Simulation summary

A random O atom in amorphous InGaZnO4 of low density (4.75 g/cm³) (defect-free) was studied in r²SCAN with half a core hole (remark: such values missed their lab check; a learned potential made the glass), where its ⟨E<sub>onset</sub>⟩ of the O K edge (mean of 3 sites coordinated to 2 In + 1 Ga + 1 Zn, σ<sub>abs</sub> = 0.25 Mb, broadening 1 eV, aligned to exp. ZnO peak) equals 531.94 eV, its site-averaged oxygen K-edge X-ray absorption onset for the 4 atoms bound to 2 indium and 1 zinc (taken at 0.25 Mb after 1 eV broadening and calibration to the experimental peak of ZnO) equals 530.90 eV, its site-averaged oxygen K-edge X-ray absorption onset for the 6 atoms bound to 1 indium and 2 gallium (taken at 0.25 Mb after 1 eV broadening and calibration to the experimental peak of ZnO) equals 532.34 eV, its ⟨E<sub>onset</sub>⟩ of the O K edge (mean of 14 sites coordinated to 1 In + 1 Ga + 1 Zn, σ<sub>abs</sub> = 0.25 Mb, broadening 1 eV, aligned to exp. ZnO peak) equals 531.75 eV, its ⟨E<sub>onset</sub>⟩ of the O K edge (mean of 4 sites coordinated to 1 In + 1 Ga + 2 Zn, σ<sub>abs</sub> = 0.25 Mb, broadening 1 eV, aligned to exp. ZnO peak) equals 531.76 eV and its site-averaged oxygen K-edge X-ray absorption onset for the 4 atoms bound to 1 indium and 2 zinc (taken at 0.25 Mb after 1 eV broadening and calibration to the experimental peak of ZnO) equals 531.43 eV.
Within r²SCAN with half a core hole, an O atom (neighbours Zn at 1.97 Å (which has 4 O), Zn at 2.01 Å (4 O), In at 2.10 Å (5 O), In at 2.34 Å (6 O)) in indium zinc oxide (amorphous, 1 In per 3 Zn) (defect-free, melt-quenched sample 5, broadened by 1 eV, energy scale aligned to the experimental peak of ZnO) (remark: such values missed their lab check; a learned potential made the glass) is found to have an onset energy of the oxygen K-edge NEXAFS spectrum at the 0.25 Mb level of 531.61 eV, a normalized first moment of the O K-edge XAS spectrum over 528–548 eV of 538.58 eV, a position of the 1st of 2 absorption peaks at the O K edge of 533.5 eV and an energy position of oxygen K-edge XANES peak 2 of 2 of 539.4 eV.
An O atom (neighbours Ga at 1.81 Å (which has 4 O), Zn at 1.90 Å (4 O), Zn at 1.97 Å (4 O); 2.46 Å from the defect) at an O vacancy (charge 0; the missing O was bonded to 2 Ga and 2 Zn; nearest metals Ga at 1.5 Å, Zn at 1.6 Å, Zn at 2.3 Å, Ga at 2.7 Å and Ga at 3.5 Å) in In-Ga-Zn oxide (amorphous, 1:3:6 metal atomic ratio) (broadening width 1 eV, energies corrected to reproduce the experimental peak in ZnO) was studied in LAK with a full core hole on r²SCAN geometries (remark: such values missed their lab check; a learned potential made the glass), where its onset energy of the oxygen K-edge NEXAFS spectrum at the 0.25 Mb level equals 531.77 eV, its normalized first moment of the O K-edge XAS spectrum over 528–548 eV equals 538.55 eV, its position of the 1st of 4 absorption peaks at the O K edge equals 532.7 eV, its energy position of oxygen K-edge XANES peak 2 of 4 equals 535.2 eV, its position of the 3rd of 4 oxygen K-edge X-ray absorption peaks equals 536.7 eV and its energy position of peak 4 of 4 in the O K-edge X-ray absorption near-edge structure equals 543.1 eV.
Within LAK with a full core hole on r²SCAN geometries, an O atom (neighbours Ga at 1.87 Å (which has 4 O), In at 2.09 Å (5 O), In at 2.16 Å (5 O)) in In-Ga-Zn oxide (amorphous, 3:1:1 metal atomic ratio) (defect-free, melt-quenched sample 6, broadened by 1 eV, energy scale aligned to the experimental peak of ZnO) (remark: such values missed their lab check; a learned potential made the glass) is found to have an onset energy of the oxygen K-edge NEXAFS spectrum at the 0.25 Mb level of 531.89 eV, a normalized first moment of the O K-edge XAS spectrum over 528–548 eV of 538.57 eV, a position of the 1st of 4 absorption peaks at the O K edge of 533.7 eV, an energy position of oxygen K-edge XANES peak 2 of 4 of 536.1 eV, a position of the 3rd of 4 oxygen K-edge X-ray absorption peaks of 542.2 eV and an energy position of peak 4 of 4 in the O K-edge X-ray absorption near-edge structure of 545.4 eV.
An O atom (neighbours Ga at 2.07 Å (which has 4 O), In at 2.16 Å (4 O), In at 2.18 Å (5 O), Zn at 2.18 Å (5 O); 2.15 Å from the defect) at an O vacancy (charge 0; the missing O was bonded to 2 In and 1 Ga; nearest metals In at 1.6 Å, Ga at 1.7 Å, In at 2.4 Å, Zn at 3.3 Å and In at 3.6 Å) in amorphous In-Ga-Zn oxide (In:Ga:Zn = 5:1:6) (1 eV broadening, energy scale calibrated to ZnO's measured peak) was studied in LAK with a full core hole on r²SCAN geometries (remark: such values missed their lab check; a learned potential made the glass; it may ionize in a larger cell), where its onset energy of the oxygen K-edge NEXAFS spectrum at the 0.25 Mb level equals 531.00 eV, its normalized first moment of the O K-edge XAS spectrum over 528–548 eV equals 538.13 eV, its position of the 1st of 4 absorption peaks at the O K edge equals 532.4 eV, its energy position of oxygen K-edge XANES peak 2 of 4 equals 537.3 eV, its position of the 3rd of 4 oxygen K-edge X-ray absorption peaks equals 541.6 eV and its energy position of peak 4 of 4 in the O K-edge X-ray absorption near-edge structure equals 546.3 eV.
Within r²SCAN with half a core hole, an O atom (neighbours Ga at 1.86 Å (which has 4 O), Ga at 1.90 Å (5 O), Ga at 1.99 Å (5 O)) in amorphous Ga-Zn oxide (Ga:Zn = 5:1) (defect-free, quenched sample 5, 1 eV broadening, energy scale calibrated to ZnO's measured peak) (remark: such values missed their lab check; a learned potential made the glass) is found to have an onset energy of the oxygen K-edge NEXAFS spectrum at the 0.25 Mb level of 533.07 eV, a normalized first moment of the O K-edge XAS spectrum over 528–548 eV of 539.18 eV, a position of the 1st of 2 absorption peaks at the O K edge of 536.7 eV and an energy position of oxygen K-edge XANES peak 2 of 2 of 542.7 eV.
Within r²SCAN with a full core hole, an O atom (neighbours Zn at 1.96 Å (which has 4 O), Zn at 1.97 Å (4 O), In at 2.18 Å (6 O), Zn at 2.35 Å (5 O)) in amorphous In-Zn oxide (In:Zn = 1:5) (defect-free, quenched sample 6, 1 eV broadening, energy scale calibrated to ZnO's measured peak) (remark: such values missed their lab check; a learned potential made the glass) is found to have an onset energy of the oxygen K-edge NEXAFS spectrum at the 0.25 Mb level of 531.52 eV, a normalized first moment of the O K-edge XAS spectrum over 528–548 eV of 538.28 eV, a position of the 1st of 3 absorption peaks at the O K edge of 533.6 eV, an energy position of oxygen K-edge XANES peak 2 of 3 of 537.1 eV and a position of the 3rd of 3 oxygen K-edge X-ray absorption peaks of 542.8 eV.
Within r²SCAN with half a core hole, an O atom (neighbours Ga at 1.98 Å (which has 6 O), In at 2.12 Å (5 O), In at 2.12 Å (5 O), Ga at 2.34 Å (5 O)) in indium gallium oxide (amorphous, 1 In per 2 Ga) (defect-free, melt-quenched sample 2, broadened by 1 eV, energy scale aligned to the experimental peak of ZnO) (remark: such values missed their lab check; a learned potential made the glass) is found to have an onset energy of the oxygen K-edge NEXAFS spectrum at the 0.25 Mb level of 531.31 eV, a normalized first moment of the O K-edge XAS spectrum over 528–548 eV of 538.98 eV, a position of the 1st of 4 absorption peaks at the O K edge of 532.6 eV, an energy position of oxygen K-edge XANES peak 2 of 4 of 534.9 eV, a position of the 3rd of 4 oxygen K-edge X-ray absorption peaks of 537.1 eV and an energy position of peak 4 of 4 in the O K-edge X-ray absorption near-edge structure of 539.9 eV.